Calculations on monoclinic La₂IrAg (space group P2₁/m, monoclinic) with r2SCAN meta-GGA yield a mean Ir–neighbor distance (9 nearest neighbors) of 3.066 Å.